First-principles data

Compound, Symmetry, System, Functional, Result
ordered SrS0.25Se0.75, "P4/mmm, no. 123", -, HSE, calculated energy gap 3.14 eV
SnCl3Br, "Pmn21, no. 31", at 2 GPa, rev-vdW-DF2, conduction-band effective mass 0.57 m_e